DFT results

* amorphous SiO₂ with 4.1 OH/nm², reaction O-H* + Zr(NMe2)4 → O-Zr(NMe2)3* + HNMe2 (Zr(NMe2)4 = tetrakis(dimethylamido)zirconium) at a full inhibitor layer of (dimethylamino)trimethylsilane (bound by SiMe3(NMe2) + H* → SiC3H9* + C2H7N; 2.8 per nm²), lateral cell area: 1.45 nm²: rev-vdW-DF2//r2SCAN+rVV10 (remark: not checked against measurements; one patch of a glass that a learned potential made; the slab has a lower form) transition-state energy (relative to the separated reactants) 0.99 eV, activation barrier (from the adsorbed state) 1.60 eV, reaction energy (from the separated reactants to the adsorbed products) 0.37 eV, reaction energy (from the separated reactants to the separated products) 0.46 eV